First-principles data

elemental silicon (Si) in Fd-3m, ordered alloy with tellurium at a site fraction x = 1/16 on the silicon sublattice, R3m Si15Te cell, zero net charge, [111] tensile loading, transverse and shear stresses relaxed / DFT (r2SCAN) (remark: the cell distorts with no load, and only one orientation of that was followed; a metastable form, as the cell has a lower one with no load) / separation of the neighboring silicon atoms pulled apart most under tensile loading to 12.5% strain: 2.663 Å / separation of the neighboring silicon atoms pulled apart most under tensile loading to 15% strain: 2.774 Å / separation of the neighboring silicon atoms pulled apart most under tensile loading to 16.2% strain: 2.851 Å / separation of the neighboring silicon atoms pulled apart most under tensile loading to 16.9% strain: 2.899 Å / separation of the neighboring silicon atoms pulled apart most under tensile loading to 17.2% strain: 2.935 Å / separation of the neighboring silicon atoms pulled apart most under tensile loading to 17.5% strain: 2.968 Å